At the PBEsol0 level, monoclinic ordered SnPtS3Te0.5Se0.5 in Cm shows a calculated smallest direct gap of 2.306 eV.
At the rev-vdW-DF2 level, orthorhombic K2NaI3 in Immm shows a calculated band gap E_g of 3.54 eV.